Computed values

atomic I adsorbed on Co/Si-terminated CoSi(100) precovered with 3.2 Me-amd per nm², 1.56 nm² cell, Me-amd: N,N'-dimethylacetamidinate
functional: RPBE//rev-vdW-DF2
remark: the same calculation in rev-vdW-DF2 missed its lab check on clean surfaces; the layer has a lower arrangement that the search missed
adsorbate binding energy (negative = attractive): -1.48 eV

amorphous gallium zinc oxide with an atomic Ga:Zn ratio of 1:5, O atom (neighbours Zn at 1.88 Å (which has 4 O), Zn at 1.95 Å (4 O), Zn at 1.97 Å (4 O), Zn at 2.34 Å (5 O)), defect-free, quenched sample 2, 1 eV broadening, energy scale calibrated to ZnO's measured peak
functional: LAK with a full core hole on r²SCAN geometries
remark: such values missed their lab check; a learned potential made the glass
O K-edge absorption onset at a cross section of 0.25 Mb: 531.81 eV
normalized first moment of the O K-edge XAS spectrum over 528–548 eV: 538.35 eV
energy of the 1st of 2 peaks in the oxygen K-edge X-ray absorption spectrum: 534.5 eV
O K-edge photoabsorption peak location (no. 2 of 2): 544.5 eV